{"compound": "Fe3Si2", "space_group": "R-3m", "method": "PBEsol+SOC", "density of states within about 0.2 eV of the Fermi level [states/eV per atom]": 0.736, "largest spin moment on one atom [μB]": 1.571, "largest orbital moment on one atom, in size [μB]": 0.047}
{"compound": "Ba7Al3O2", "space_group": "Cmmm", "method": "DFT-PBEsol", "volume [Å³ per atom]": 30.9}
{"compound": "ordered Cd0.75Hg0.25S0.5Se0.5", "space_group": "R3m", "method": "DFT-r2SCAN", "energy of formation [eV per atom]": -0.62}
{"compound": "Ba2SrCu3As3", "space_group": "R32", "system": "R32 order with 58% unlike pairs", "method": "DFT-HSE06", "remark": "doubtful: it includes the strain energy of another functional's geometry", "energy of formation [eV per atom]": -0.91}
{"compound": "LaNiGa3", "space_group": "I4mm", "method": "AM05", "density of states within about 0.2 eV of the Fermi level [states/eV per atom]": 0.501}
{"compound": "Ga2AlB2As5", "space_group": "Cm", "system": "+0.5% equibiaxial strain in (010)", "method": "DFT-r2SCAN", "volume [Å³ per atom]": 19.0}
{"compound": "In7Bi2", "space_group": "P-31m", "method": "DFT-PBEsol", "volume [Å³ per atom]": 26.8}
{"compound": "Cr3Te2Se2", "space_group": "C2/m", "method": "DFT-HSE06", "largest spin moment on one atom [μB]": 3.726}
{"compound": "ordered CdSn0.5Ge0.5P2", "space_group": "Aem2", "method": "DFT-r2SCAN", "remark": "doubtful: it includes the strain energy of another functional's geometry", "energy relative to the I-4 order [meV/atom]": 29.77}
{"compound": "K2PdSe2", "space_group": "Cmc21", "method": "DFT-r2SCAN", "theoretical smallest direct gap [eV]": 1.520}
{"compound": "Fe2Pt3Ni2", "space_group": "Cm", "system": "-3% biaxial strain in the (010) plane", "method": "DFT-r2SCAN", "density of states within about 0.2 eV of the Fermi level [states/eV per atom]": 0.780, "spin polarisation near the Fermi level [%]": -57.47, "largest spin moment on one atom [μB]": 3.142}
{"compound": "Zr5Ru4Co", "space_group": "P4/mmm", "method": "SevenNet-l3i5 (machine-learned potential)", "volume [Å³ per atom]": 17.4}
{"compound": "WS2", "space_group": "P-6m2", "system": "at 4.5 GPa", "method": "HSEsol", "mean electron mass [electron masses]": 0.50}
{"compound": "Pd3NiZn2", "space_group": "P4/mmm", "method": "DFT-r2SCAN", "density of states within about 0.2 eV of the Fermi level [states/eV per atom]": 0.439, "spin polarisation near the Fermi level [%]": -38.22, "largest spin moment on one atom [μB]": 0.867}
{"compound": "Fe4Ni3Pt2", "space_group": "Imm2", "method": "MACE-MPA-0 (machine-learned potential)", "volume [Å³ per atom]": 12.7}
{"compound": "WIrCu4", "space_group": "F-43m", "method": "AM05", "density of states within about 0.2 eV of the Fermi level [states/eV per atom]": 0.596}
{"compound": "Ti3SnO", "space_group": "Pm-3m", "method": "PBEsol+DMFT", "largest lasting moment of a d shell in the paramagnet [μB]": 0.504, "largest instantaneous moment of a d shell [μB]": 1.687, "mass enhancement of the quasiparticles": 1.550}
{"compound": "RbLiSe", "space_group": "P4/nmm", "system": "-2.4% strain applied along the [100] axis", "method": "DFT-PBEsol", "remark": "without LO-TO splitting", "top optical phonon [cm⁻¹]": 362}
{"compound": "Hf3Si3N8", "space_group": "C2", "method": "DFT-HSE06", "mean electron mass [electron masses]": 0.65}
{"compound": "K2Au2TiTe4", "space_group": "C222", "method": "DFT-HSE06", "theoretical band gap [eV]": 0.89}
{"compound": "orthorhombic ZnSiN2", "system": "+3.6% shear, axes [100] and [010]", "method": "DD-RSH-CAM", "onset of strong absorption (10 per μm) [eV]": 6.717, "reflectance at 589 nm [%]": 11.92, "refractive index at 589 nm": 2.054, "extinction coefficient at 589 nm": 0.000, "refractive index at 193 nm": 2.521, "extinction coefficient at 193 nm": 0.123, "measured": "ZnSiN2 (Pna21): refractive index 2.18 (film, at 676.4 nm, in the basal plane, TM guided mode, assumed to be n_y)"}
{"compound": "NaNbSe2", "space_group": "P-6m2", "method": "HISS+SOC", "mean electron mass [electron masses]": 0.47}
{"compound": "Sc2RuAu", "space_group": "Fm-3m", "method": "PET-MAD-S 1.6 (machine-learned potential)", "shear modulus (Hill average) [GPa]": 37.35, "Young's modulus (Hill average) [GPa]": 102.5, "elastic constant C11 [GPa]": 162.3, "elastic constant C12 [GPa]": 119.8, "elastic constant C44 [GPa]": 54.46, "Poisson's ratio (Hill average)": 0.372}
{"compound": "Cs2BaO2", "space_group": "P-1", "method": "MACE-MPA-0 (machine-learned potential)", "shear modulus (Hill average) [GPa]": 5.34, "Young's modulus (Hill average) [GPa]": 14.00, "Poisson's ratio (Hill average)": 0.312, "longitudinal speed of sound in a polycrystal [km/s]": 2.095, "transverse speed of sound in a polycrystal [km/s]": 1.095, "elastic Debye temperature [K]": 114.3}
{"compound": "RbIn2GaI4", "space_group": "P2/m", "method": "DFT-r2SCAN", "volume [Å³ per atom]": 43.1}
{"compound": "Mg3Be2Se2Te3", "space_group": "Imm2", "method": "MACE-MPA-0 (machine-learned potential)", "bulk modulus [GPa]": 48}
{"compound": "Ir2Ge3", "space_group": "C2/c", "method": "PET-OMat-S (machine-learned potential)", "lowest optical phonon at the zone centre (negative if imaginary) [cm⁻¹]": 79.87}
{"compound": "Mn2GeSe4", "space_group": "I-42m", "method": "DFT-r2SCAN", "remark": "doubtful: it relaxed to a cell whose proportions differ from the given one's by over 8%", "energy of formation [eV per atom]": -0.68}
{"compound": "ordered Mg0.2Zn0.8S0.2Se0.8", "space_group": "I-4m2", "system": "lattice fixed to that of CdZn4SSe4", "method": "DFT-PBEsol", "hole mass (harmonic mean over directions) [m_e]": 0.307, "shear modulus (Hill average) [GPa]": 25.48, "Young's modulus (Hill average) [GPa]": 66.85, "elastic constant C11 [GPa]": 101.8, "elastic constant C12 [GPa]": 27.02}
{"compound": "Zr6PtAl2", "space_group": "P-62m", "method": "LAK", "remark": "doubtful: it includes the strain energy of another functional's geometry", "energy of formation [eV per atom]": -0.56}
{"compound": "La2Ag3Al4Ge", "space_group": "P-4m2", "method": "LAK", "remark": "doubtful: it includes the strain energy of another functional's geometry", "energy of formation [eV per atom]": -0.32}
{"compound": "SrPbMo2O8", "space_group": "I-4", "method": "MACE-MPA-0 (machine-learned potential)", "elastic constant C44 [GPa]": 25.62, "Poisson's ratio (Hill average)": 0.333, "longitudinal speed of sound in a polycrystal [km/s]": 4.311, "transverse speed of sound in a polycrystal [km/s]": 2.158, "elastic Debye temperature [K]": 288.7}